Calculated properties

According to r²SCAN+rVV10, CdZn2Te3 (Imm2) has a formation energy of -0.52 eV atom⁻¹.

According to DFT-r2SCAN, FeSi-type CoSi has a formation energy of -0.47 eV atom⁻¹. Experiment gives CoSi (P213) a formation enthalpy of -100.4 kJ/mol, or -0.5203 eV/atom (298 K).

According to DFT-r2SCAN, Ca2PtAg (P21/m) has a formation energy of -0.68 eV atom⁻¹.

According to DFT-HSE06, BaFeF4 (Cmc2_1) has a formation energy of -3.32 eV atom⁻¹.

At the r²SCAN+U level, GeV2O6 (P-1) shows a formation energy of -2.22 eV atom⁻¹.

According to vdW-DF-cx, BiInSeS2 (Pnma) has a formation energy of -0.49 eV atom⁻¹.

According to DFT-r2SCAN, Ge5Te6 (P-31c) has a formation energy of -0.01 eV atom⁻¹.

At the DFT-r2SCAN level, Sc2SiSe (Cmcm) shows a formation energy of -1.37 eV atom⁻¹.

At the r²SCAN+rVV10 level, SnS2 (P2_1/c) shows a formation energy of -0.39 eV atom⁻¹. Experiment gives SnS2 (P-3m1) a formation enthalpy of -167 kJ/mol (298 K).

At the DFT-r2SCAN level, Pd4Cu3Al2 (P-3m1) shows a formation energy of -0.54 eV atom⁻¹.

According to DFT-r2SCAN, Ag3Au2Sn (Fddd) has a formation energy of -0.03 eV atom⁻¹.

According to vdW-DF-cx, LaSnBi (Cmcm) has a formation energy of -0.78 eV atom⁻¹.